DFT results

* Sr12AgPt3 (R-3): SG4 (remark: doubtful: it includes the strain energy of another functional's geometry) formation energy referenced to the R-3c phases of Sr3Pt and Sr3Ag -5.019 meV/atom